First-principles data

According to r2SCAN meta-GGA, Sr2Ag2AsPO8 (space group Amm2, #38) (ε_[010] = -1%, uniaxial) has a distance from Ag to its farthest first-shell neighbor of 2.550 Å and a mean transverse strain ε_trans of 0.308 %.
At the r2SCAN meta-GGA level, MgAg2Al2 (space group C2/m, #12) (under biaxial strain of +1.2% in the (001) plane) shows a distance from Ag to its farthest first-shell neighbor of 3.081 Å and an out-of-plane strain ε_⊥ for the (001) orientation of -1.597 %.
At the r2SCAN meta-GGA level, Au5Ag (space group Cmmm, #65) shows a distance from Ag to its farthest first-shell neighbor of 2.921 Å.
At the r2SCAN meta-GGA level, Ti2AgAl3 (space group Cmmm, #65) (under biaxial strain of -1.5% in the (010) plane) shows a distance from Ag to its farthest first-shell neighbor of 2.879 Å and an out-of-plane strain ε_⊥ for the (010) orientation of 1.126 %.
At the r2SCAN meta-GGA level, Au4AgIn (space group C2/m) (-1.6% uniaxial strain along [001]) shows a distance from Ag to its farthest first-shell neighbor of 3.060 Å and a mean transverse strain ε_trans of 0.707 %.
According to r2SCAN meta-GGA, Ag4S3O3 (space group P1, #1) (under biaxial strain of -1% in the (100) plane) has a distance from Ag to its farthest first-shell neighbor of 2.343 Å and an out-of-plane strain ε_⊥ for the (100) orientation of 2.005 %.
According to r2SCAN+D3(BJ), AgAuS (space group P21/m, #11) (under biaxial strain of +1% in the (100) plane) has a distance from Ag to its farthest first-shell neighbor of 2.520 Å and an out-of-plane strain ε_⊥ for the (100) orientation of -1.485 %.
At the HSE06 hybrid DFT level, Ag2O3 (space group Fdd2, #43) shows a distance from Ag to its farthest first-shell neighbor of 2.042 Å.
At the HSE06+D3 level, AgHS (space group Aem2, #39) (under biaxial strain of +1.5% in the (100) plane) shows a distance from Ag to its farthest first-shell neighbor of 2.371 Å and an out-of-plane strain ε_⊥ for the (100) orientation of -2.251 %.
At the r2SCAN meta-GGA level, Zr2Co2Ag (space group Immm, #71) (under biaxial strain of -1.5% in the (001) plane) shows a distance from Ag to its farthest first-shell neighbor of 2.589 Å and an out-of-plane strain ε_⊥ for the (001) orientation of 1.536 %.
According to r2SCAN meta-GGA, AgMnInTe3 (space group P1, #1) has a distance from Ag to its farthest first-shell neighbor of 2.820 Å.
According to r2SCAN meta-GGA, Ag2SiS3 (space group Cc) (-2% uniaxial strain along [010]) has a distance from Ag to its farthest first-shell neighbor of 2.630 Å and a mean transverse strain ε_trans of 0.858 %.
At the r2SCAN meta-GGA level, NiAgCu3 (space group Imm2, #44) (under biaxial strain of +1.5% in the (001) plane) shows a distance from Ag to its farthest first-shell neighbor of 2.799 Å.
At the HSE06 hybrid DFT level, AgPS (space group Pnma) (at 1.5 GPa) shows a distance from Ag to its farthest first-shell neighbor of 2.592 Å and a relative volume change of -2.483 %.
At the r2SCAN meta-GGA level, Au3Ag2 (space group C2/m) (-2.4% biaxial strain in the (001) plane) shows a distance from Ag to its farthest first-shell neighbor of 2.976 Å and an out-of-plane strain ε_⊥ for the (001) orientation of 3.831 %.
According to r2SCAN meta-GGA, BaCaIrAgN (space group Imma, #74) (under biaxial strain of +0.5% in the (001) plane) has a distance from Ag to its farthest first-shell neighbor of 3.319 Å and an out-of-plane strain ε_⊥ for the (001) orientation of -0.467 %.